Computed values

At the rVV10 level, trigonal RuPd₂O₆ [P3̄1m, trigonal] shows a DOS within ~0.4 eV of E_F of 0.455 states/eV per atom, a spin polarisation of the electronic states near the Fermi level of -74.47 % and a highest spin moment of any atom of 1.211 μ_B. At the r2SCAN+rVV10 level, tetragonal HfMn₂Pt₉ [P4/mmm, tetragonal] shows a DOS within ~0.4 eV of E_F of 0.647 states/eV per atom, a spin polarisation of the electronic states near the Fermi level of 19.04 % and a highest spin moment of any atom of 4.184 μ_B. According to r2SCAN+SOC, Ti4AlCN2 [P63/mmc] has a DOS within ~0.4 eV of E_F of 0.393 states/eV per atom. At the PBEsol level, Zr substituting for Y in MgYRh [P31m] (1 in 9) shows a DOS within ~0.4 eV of E_F of 0.580 states/eV per atom. According to r2SCAN+rVV10, tetragonal Hf₂Ni₂Sn [P4₂/mnm, tetragonal] has a DOS within ~0.4 eV of E_F of 0.420 states/eV per atom. According to EV93, a neutral H interstitial in Co2AuTe4 [I41/amd] (28-atom cell) has a DOS within ~0.4 eV of E_F of 0.385 states/eV per atom. According to SCAN+rVV10, orthorhombic Zr₂CuP [Amm2, orthorhombic] has a DOS within ~0.4 eV of E_F of 0.585 states/eV per atom. At the MS-PBEl level, trigonal La₃PdAl₃Si₂ [P31m, trigonal] shows a DOS within ~0.4 eV of E_F of 0.458 states/eV per atom.